DFT results

N12 predicts that the (110) face of tetragonal Y5Ir4In in #123 (thickness t = 7.1 Å) has a work function of 3.24 eV.

r2SCAN+SOC predicts that the (010) face of orthorhombic ordered HfZr0.5Ti0.5N in #38 (thickness t = 3.7 Å) has a work function of 3.77 eV.